AM05 run on Pd-Ni-Au compound PdNiAu₆ (I4/mmm, #139) finished: near-Fermi-level density of states (DOS, window half-width ≈ 0.2 eV) = 0.509 states/eV per atom
WC+SOC run on In3Al2P5 (P4/mmm) finished: near-Fermi-level density of states (DOS, window half-width ≈ 0.2 eV) = 0.338 states/eV per atom
DFT-r2SCAN run on Sc-Fe-Co-Al compound Sc₂Fe₂CoAl (C2/m, #12), (100) plane strained biaxially by +1% finished: near-Fermi-level density of states (DOS, window half-width ≈ 0.2 eV) = 0.619 states/eV per atom, spin polarization near EF = -7.27 %, maximum local spin moment = 2.215 μB
DFT-PBEsol run on Sc-Ag-Cd compound Sc₅Ag₄Cd (P4/mmm, #123) (remark: doubtful: the average over energy may be far from the value at the Fermi level itself, and can even change the other way) finished: near-Fermi-level density of states (DOS, window half-width ≈ 0.2 eV) = 0.898 states/eV per atom
AM05 run on vanadium manganese silicide (V₅MnSi₂) (P-4m2, #115), +0.75% [001] uniaxial strain finished: near-Fermi-level density of states (DOS, window half-width ≈ 0.2 eV) = 0.715 states/eV per atom
vdW-DF2 run on Rh-Co-Pt compound RhCo₆Pt (P-6m2, #187) finished: near-Fermi-level density of states (DOS, window half-width ≈ 0.2 eV) = 0.850 states/eV per atom, spin polarization near EF = -56.96 %, maximum local spin moment = 1.748 μB
DFT-r2SCAN run on titanium niobium phosphide (TiNb₃P₄) (Pmm2, #25) finished: near-Fermi-level density of states (DOS, window half-width ≈ 0.2 eV) = 0.477 states/eV per atom, GH = 91.70 GPa, Young's modulus (Voigt–Reuss–Hill average) = 226.8 GPa, ν_VRH = 0.237, longitudinal wave velocity of the polycrystalline aggregate = 6.593 km/s, shear sound speed (polycrystalline) = 3.872 km/s
DFT-HSE06 run on Mg-Co-Sn compound Mg₂Co₂Sn (P4/mbm, #127) (remark: doubtful: it relaxed to a cell whose proportions differ from the given one's by over 8%) finished: near-Fermi-level density of states (DOS, window half-width ≈ 0.2 eV) = 0.314 states/eV per atom, spin polarization near EF = -25.84 %, maximum local spin moment = 2.031 μB
DFT-r2SCAN run on Nb-Au compound NbAu (P4/mmm, #123), (001) plane strained biaxially by +1% finished: near-Fermi-level density of states (DOS, window half-width ≈ 0.2 eV) = 0.706 states/eV per atom, avg. Fermi velocity vF = 5.788 10⁵ m/s, energy relative to the unstrained structure = 2.036 meV atom⁻¹, half-trace of the in-plane stress tensor (compression negative) = 2.193 GPa
optB88-vdW run on molybdenum ruthenium germanide (Mo₅RuGe₂) (P-4m2, #115) finished: near-Fermi-level density of states (DOS, window half-width ≈ 0.2 eV) = 0.708 states/eV per atom
DFT-PBEsol run on Au-Ag compound Au₄Ag₅ (I4/mmm, #139) finished: near-Fermi-level density of states (DOS, window half-width ≈ 0.2 eV) = 0.263 states/eV per atom
SCAN run on RuPdNi2B2 (Fmm2) (remark: doubtful: the average over energy may be far from the value at the Fermi level itself, and can even change the other way) finished: near-Fermi-level density of states (DOS, window half-width ≈ 0.2 eV) = 0.482 states/eV per atom
HSE03 run on Mo-Co-Rh compound Mo₂Co₅Rh (Amm2, #38) finished: near-Fermi-level density of states (DOS, window half-width ≈ 0.2 eV) = 0.544 states/eV per atom, spin polarization near EF = 23.86 %, maximum local spin moment = 1.698 μB
DFT (LDA) run on zirconium tantalum carbide (ZrTa₂C) (Cmmm, #65) finished: near-Fermi-level density of states (DOS, window half-width ≈ 0.2 eV) = 0.543 states/eV per atom, avg. Fermi velocity vF = 3.516 10⁵ m/s
DFT-PBEsol run on barium gallium aluminum germanide (Ba₂Ga₃Al₄Ge) (P-4m2, #115), (001) plane strained biaxially by +4.5% finished: near-Fermi-level density of states (DOS, window half-width ≈ 0.2 eV) = 0.325 states/eV per atom, half-trace of the in-plane stress tensor (compression negative) = 3.804 GPa
OFR2 run on Au-Ni-Bi compound Au₆NiBi (P4/mmm, #123) finished: near-Fermi-level density of states (DOS, window half-width ≈ 0.2 eV) = 0.389 states/eV per atom
DFT-PBEsol run on Fe-Ni-Al compound Fe₂NiAl₃ (P4/mmm, #123) finished: near-Fermi-level density of states (DOS, window half-width ≈ 0.2 eV) = 0.788 states/eV per atom, spin polarization near EF = -54.57 %, maximum local spin moment = 0.465 μB
BEEF-vdW run on tantalum titanium selenide (TaTi₂Se₆) (C2/m, #12), (001) plane strained biaxially by -1.2% finished: near-Fermi-level density of states (DOS, window half-width ≈ 0.2 eV) = 0.469 states/eV per atom, energy relative to the unstrained structure = 1.312 meV atom⁻¹, half-trace of the in-plane stress tensor (compression negative) = -0.642 GPa
DFT (LDA) run on Ru-Pt-Ni-Al compound RuPt₂NiAl₄ (Cmmm, #65), (010) in-plane biaxial strain of +2%, no out-of-plane cell relaxation finished: near-Fermi-level density of states (DOS, window half-width ≈ 0.2 eV) = 0.406 states/eV per atom
MS-PBEl run on TaTi5C4 (P3m1) finished: near-Fermi-level density of states (DOS, window half-width ≈ 0.2 eV) = 0.432 states/eV per atom, spin polarization near EF = 17.61 %, maximum local spin moment = 0.301 μB
MS1 run on BaMoSe3 (P63/mmc), at 4 GPa finished: near-Fermi-level density of states (DOS, window half-width ≈ 0.2 eV) = 0.387 states/eV per atom, spin polarization near EF = 64.56 %, maximum local spin moment = 1.282 μB
DFT-HSE06 run on tungsten arsenide (WAs) (Pnma, #62), (001) plane strained biaxially by +3% finished: near-Fermi-level density of states (DOS, window half-width ≈ 0.2 eV) = 0.298 states/eV per atom, energy relative to the unstrained structure = 21.35 meV atom⁻¹, half-trace of the in-plane stress tensor (compression negative) = 6.661 GPa
r2SCAN+rVV10 run on Ta-Fe-Ir compound Ta₂FeIr₃ (Cmmm, #65) finished: near-Fermi-level density of states (DOS, window half-width ≈ 0.2 eV) = 0.407 states/eV per atom
rMS-RPBEl run on AcAgTeO₆ (P312, #149) finished: near-Fermi-level density of states (DOS, window half-width ≈ 0.2 eV) = 0.900 states/eV per atom